Simulation summary

Within r2SCAN, Lu4Te3SeS3 [#5] is found to have a mean distance from the Lu site to its 7 nearest neighbours of 2.913 Å.
LuSeO3F [#11] was studied in HSE06, where its mean distance from the Lu site to its 7 nearest neighbours equals 2.257 Å.
Within r2SCAN, Lu2C3N6 [#12] is found to have a mean distance from the Lu site to its 7 nearest neighbours of 2.380 Å.